Computed values

Crystal; Case; Functional; Remark; Result
amorphous In-Zn mixed oxide with a molar In-to-Zn ratio of 1:3; "Zn atom (bonded to 4 O; 2.43 Å from the defect) at interstitial H (charge -1; as a hydroxyl; nearest metals Zn at 2.2 Å, Zn at 2.4 Å, Zn at 2.4 Å, In at 2.6 Å and Zn at 2.7 Å)"; DFT (r2SCAN); "such values missed their lab check; a learned potential made the glass; it may ionize in a larger cell; metals trap two of the electrons, and in HSE06 such forms are almost never as stable as charge +1; includes a lasting rearrangement of the glass; the sign means little, as η is near 1"; "C_Q (e²qQ/h) of ⁶⁷Zn -16.4 MHz; quadrupole asymmetry parameter η 0.91"
amorphous In-Ga-Zn-O (In:Ga:Zn = 2:1:2); "Zn atom (bonded to 4 O; to 5 O without the defect; 3.08 Å from the defect) at an O vacancy (charge +2; the missing O was bonded to 2 Ga and 1 Zn; nearest metals Zn at 2.1 Å, Ga at 2.3 Å, Ga at 2.8 Å, Zn at 3.1 Å and In at 3.1 Å)"; LAK on r²SCAN geometries; "such values missed their lab check; a learned potential made the glass; the sign means little, as η is near 1"; C_Q (e²qQ/h) of ⁶⁷Zn 26.4 MHz
amorphous In-Ga-Zn-O (In:Ga:Zn = 3:1:2); "Zn atom (bonded to 4 O; 3.31 Å from the defect) at interstitial H (charge -1; as a hydroxyl; nearest metals Ga at 2.4 Å, In at 2.6 Å, In at 2.7 Å, Zn at 3.3 Å and In at 3.6 Å)"; DFT (r2SCAN); "such values missed their lab check; a learned potential made the glass; it may ionize in a larger cell; metals trap two of the electrons, and in HSE06 such forms are almost never as stable as charge +1"; "C_Q (e²qQ/h) of ⁶⁷Zn -29.7 MHz; quadrupole asymmetry parameter η 0.76"
amorphous In-Ga-Zn-O (In:Ga:Zn = 5:1:6); Zn atom (bonded to 4 O at 1.92 to 2.00 Å), sample 3, generated by quenching, no defect introduced; DFT (r2SCAN); "such values missed their lab check; a learned potential made the glass"; "C_Q (e²qQ/h) of ⁶⁷Zn 10.7 MHz; quadrupole asymmetry parameter η 0.75"